{"compound": "Fe₄Rh₃Pd", "space_group": "P4/mmm", "method": "r²SCAN", "formation energy [eV/atom]": -0.2}
{"compound": "ScZrMnSi2", "space_group": "C2/m", "method": "r²SCAN", "distance between the nearest manganese and silicon atoms [angstrom]": 2.36, "minimum Si–Si interatomic distance [angstrom]": 2.39, "distance between the nearest scandium and silicon atoms [angstrom]": 2.74, "distance between the nearest zirconium and silicon atoms [angstrom]": 2.79}
{"compound": "Na₅NpTe₄", "space_group": "Immm", "method": "r2SCAN+rVV10", "energy above the convex hull [meV atom⁻¹]": 67, "E_coh [eV/atom]": 3.19, "mass per unit volume [g/cm³]": 4.22, "formation energy E_f calculated with spin–orbit coupling (SOC) [eV/atom]": -1.102}
{"compound": "AuAsTe", "space_group": "Ima2", "method": "r2SCAN+rVV10", "volume-specific absorption cross-section σ_abs/V of a small sphere in H₂O (400–700 nm) [μm²/μm³]": 13, "volume-specific absorption cross-section σ_abs/V of a small sphere in H₂O (700–1350 nm) [μm²/μm³]": 3.9}